Computed values

monoclinic ZrO2 [P21/c], C on O's site next to Ta on Zr's site by PBE0 -> metastable (+2/+1) double donor level above the valence band 3.11 eV
monoclinic HfO2 [P21/c], Mg on Hf's site next to Sn on Hf's site by HSE06 hybrid DFT -> metastable (−3/−4) transition level above the valence band 4.56 eV, metastable (−3/−4) transition level below the conduction band 1.13 eV